DFT results

With GAM, we obtain for neutral silver on the gallium site (5-fold site) in Sr2AgZn4Ga3 (space group P-4m2) (30-atom supercell) a density of electronic states g(E) within roughly 0.4 eV on either side of the Fermi level of 0.430 states/eV per atom. With HSE, we obtain for the (010) surface of Ti2ZnGe3 (space group Amm2) (3.7 Å film) (remark: doubtful: it includes the strain energy of another functional's geometry) a γ_surf of 1.63 J/m². Calculations on a neutral Sb interstitial in RbSbTe2 (space group R3m) (28-atom cell, from the pure elements) with r²SCAN (remark: doubtful: it includes the strain energy of another functional's geometry) yield a formation energy of 2.46 eV. Calculations on Ba3Ga2Ge2 (010) (space group Immm) (7.5 Å thick) with GGA-PBEsol yield a γ_surf of 0.84 J/m². Calculations on the (100) surface of Co2WSi2 (space group I4/mmm) (3.5 Å film) with HSE yield a net spin moment of 0.80 μB/atom. Calculations on the (11-20) surface of ScBN2 (space group P3m1) (6.1 Å film) with GGA-PBEsol yield an ionization potential (IP) of 2.77 eV. Calculations on copper substituting for vanadium in B2 VRu (6.25% Cu substitution) with HSE yield a density of electronic states g(E) within roughly 0.4 eV on either side of the Fermi level of 0.839 states/eV per atom. Calculations on Co5Ni (space group P-62m) with r²SCAN yield a density of electronic states g(E) within roughly 0.2 eV on either side of the Fermi level of 0.795 states/eV per atom, a spin polarization near the Fermi level of -66.69 % and a largest local magnetic moment (spin contribution) of 1.868 Bohr magnetons. Calculations on HfTi2V2N5 (110) (space group I4/mmm) (4.2 Å thick) with HSE (remark: doubtful) yield a vacuum work function of 2.59 eV. With r²SCAN, we obtain for antimony substituting for tin in ordered BaIrSn0.5Si0.5 (space group P4mm) (sublattice concentration 1/4) (remark: doubtful: it includes the strain energy of another functional's geometry) an energy of substitution of -0.75 eV. Calculations on scandium substituting for niobium in Nb3Te4 (space group P63/m) (16.7% Sc substitution) with MGGAC yield a density of electronic states g(E) within roughly 0.4 eV on either side of the Fermi level of 0.423 states/eV per atom. With HSE, we obtain for hydrogen substituting for oxygen in ringwoodite (Mg2SiO4) (sublattice concentration 1/32) a lattice parameter along the a axis of 8.096 Å, a mean dopant–nearest-neighbour distance of 1.495 Å and a relative change in volume per atom of 1.345 %. Calculations on copper substituting for iron in β-FeB4O7 (sublattice concentration 1/4) with r²SCAN yield a lattice parameter along the a axis of 10.83 Å, a unit-cell edge length b of 6.547 Å, a cell parameter along the c axis of 5.164 Å, an average nearest-neighbor distance at the 5-coordinate dopant site of 2.083 Å and a relative change in volume per atom of -0.596 %. With LDA, we obtain for Hf2MnIr (110) (space group P4/mmm) (11.2 Å thick) a vacuum work function of 4.07 eV. With LDA, we obtain for Mg2ScSn3 (space group Cmmm) a formation energy from the elements of -0.37 eV/atom. With r2SCAN+D3(BJ)-ATM, we obtain for the (10-10) surface of Ir2B3 (space group P63/mmc) (8.0 Å film) a density of electronic states g(E) within roughly 0.2 eV on either side of the Fermi level of 0.219 states/eV per atom. With EAM (force field), we obtain for Ag4Au2Cu (space group Immm) a G_Hill of 35.85 GPa, a polycrystalline Young's modulus (Hill) of 98.50 GPa, a highest phonon frequency at q = 0 for the cell used in the calculation of 176.0 cm⁻¹, a Hill-averaged Poisson ratio of 0.374, a longitudinal acoustic velocity (polycrystalline average) of 3.701 km s⁻¹ and a vt (polycrystal) of 1.661 km s⁻¹. Calculations on Pd3AuSn2Sb6 (0001) (space group R-3) (7.5 Å thick) with HSE yield a theoretical Eg of 0.00 eV. Calculations on selenium substituting for tellurium in Hf6NiTe2 (space group P31m) (sublattice concentration 1/6) with r²SCAN yield an energy of substitution of -0.56 eV. With r²SCAN, we obtain for bismuth substituting for zirconium in ZrPdSi (space group Pnma) (12.5% Bi substitution) a lattice parameter along the a axis of 6.663 Å, a unit-cell edge length b of 3.953 Å, a cell parameter along the c axis of 7.657 Å, an average nearest-neighbor distance at the 15-coordinate dopant site of 3.139 Å and a relative change in volume per atom of 2.405 %. Calculations on strontium substituting for potassium in K3B6O10Br (space group R3m) (sublattice concentration 1/6) with HSE yield a theoretical maximum gap around the Fermi energy of 4.482 eV, a theoretical energy separation between the highest filled and lowest empty states of 1.877 eV, a cell spin magnetic moment of 1 Bohr magnetons and a largest local magnetic moment (spin contribution) of 0.111 Bohr magnetons. With EAM (force field), we obtain for Pt4Cu3Al (space group C2/m) (remark: doubtful: it relaxed to a cell whose proportions differ from the given one's by over 8%) a volume of 13.4 Å³ per atom. With N12, we obtain for oxygen substituting for nitrogen in In5AlNP5 (space group P1) (sublattice concentration 1/4) a theoretical energy separation between the highest filled and lowest empty states of 0.000 eV. Calculations on SrCa2MgAu4 (space group R-3m) with r2SCAN+D3(BJ)-ATM yield a density of electronic states g(E) within roughly 0.2 eV on either side of the Fermi level of 0.559 states/eV per atom. With GGA-PBEsol, we obtain for neutral selenium on the tin site in a sheet of PdSnSe4 (36-atom supercell) an ionization potential (IP) of 5.62 eV. Calculations on Ti2NbSb (110) (space group P4/mmm) (4.9 Å thick) with HSE yield a density of electronic states g(E) within roughly 0.2 eV on either side of the Fermi level of 0.700 states/eV per atom. With r2SCAN+SOC, we obtain for Ta8Nb2C7S (space group C2/m) (intermediate pair) (remark: doubtful: it includes the strain energy of another functional's geometry) a defect pairing energy (negative when pairing is favourable) of 0.118 eV. Calculations on the (10-10) surface of KYTe2 (space group R-3m) (7.7 Å film) with GGA-PBEsol yield a theoretical minimum direct band gap of 0.981 eV. With r²SCAN, we obtain for Sr2SnS3 (001) (space group C2/c) (4.0 Å thick) a theoretical minimum direct band gap of 1.088 eV. Calculations on YMoW3Cu3O12 (space group R-3) with HSE03 (remark: doubtful: it includes the strain energy of another functional's geometry) yield a ΔH_mix relative to YW4Cu3O12 (Im-3) and YMo4Cu3O12 (Im-3) of -82.65 meV per atom. Calculations on PdNiCu2 (11-20) (space group R-3m) (3.9 Å thick) with GGA-PBEsol yield a net spin moment of 0.14 μB/atom. Calculations on a (10-10) film of BaCu2Al (about 7 Å thick (on the ordered crystal's own axes), with Co for the outermost Cu) with GGA-PBEsol yield a mean nearest-neighbour distance of 2.481 Å, a vertical distance between the top and bottom atoms of 6.348 Å and a first-neighbor distance from a substitutional site to the film's host atoms of 2.317 Å.